{"formula": "SnFe9", "sg": "C2/m", "xc": "r²SCAN", "formation energy [eV per atom]": 0.0}
{"formula": "Ti4RuGe", "sg": "I422", "xc": "r²SCAN", "formation energy [eV per atom]": -0.4}
{"formula": "Dy2Eu3Si3", "sg": "P4/mmm", "xc": "r²SCAN", "formation energy [eV per atom]": -0.4}
{"formula": "NiMoO3", "sg": "P1", "xc": "r2SCAN+U", "formation energy [eV per atom]": -1.6}
{"formula": "W7Ge3", "sg": "P-3m1", "xc": "r²SCAN", "formation energy [eV per atom]": 0.1}
{"formula": "La2MgNiO5", "sg": "P21/m", "xc": "r2SCAN+U", "formation energy [eV per atom]": -3.0}
{"formula": "ThCoCl6", "sg": "P4_2/mcm", "xc": "r2SCAN+U+rVV10", "formation energy [eV per atom]": -1.8}
{"formula": "ZrZn2O4", "sg": "Pnnm", "xc": "r²SCAN", "formation energy [eV per atom]": -2.5}
{"formula": "WTaAlO7", "sg": "Pnna", "xc": "r2SCAN+rVV10", "formation energy [eV per atom]": -2.8}
{"formula": "Rh5As2", "sg": "R-3", "xc": "r2SCAN+rVV10", "formation energy [eV per atom]": -0.3}
{"formula": "Sn4SiO10", "sg": "P2_1", "xc": "r2SCAN+rVV10", "formation energy [eV per atom]": -2.1}
{"formula": "Rb2B4O7", "sg": "P-1", "xc": "r²SCAN", "formation energy [eV per atom]": -2.6}
{"formula": "V2SiO6", "sg": "P21", "xc": "r2SCAN+U", "formation energy [eV per atom]": -2.6}
{"formula": "NbCrMnGaC2", "sg": "P-6m2", "xc": "r²SCAN", "formation energy [eV per atom]": -0.3}
{"formula": "W3Te2S12", "sg": "P1", "xc": "r2SCAN+D4", "formation energy [eV per atom]": -0.4}
{"formula": "Zn2Gd2O5", "sg": "C2/m", "xc": "r²SCAN", "formation energy [eV per atom]": -2.7}